1. Ag2HgZrTe4 in I-42m: DFT-PBEsol (remark: doubtful: the gap is so narrow that the bands may be inverted) m_e* 0.31 mₑ
2. BaSrZn2SiAl in P3m1: DFT-PBEsol (remark: without LO-TO splitting) maximum zone-center phonon frequency (no LO-TO splitting) 267 cm-1
3. BaCaMg in I4mm, +2% biaxial strain in the (110) plane, other dimensions held: r²SCAN+D3(BJ)-ATM average DOS within approximately ±0.2 eV of the Fermi level 1.063 states/eV per atom, average Fermi velocity 3.352 10⁵ m/s, ΔE vs. the undeformed cell 4.472 meV atom⁻¹, mean in-plane normal stress in the tension-positive convention 0.802 GPa
4. AuAlSe2 in P42/m: DFT-r2SCAN E_form -0.65 eV per atom